Simulation summary

Zn₅S₂SeTe₂ (space group Cm) | GAM (remark: doubtful: it includes the strain energy of another functional's geometry) | E_f: -0.45 eV/atom
Cs2PtF4Cl2 (space group I4/mmm) | DFT-PBEsol | E_f: -1.89 eV/atom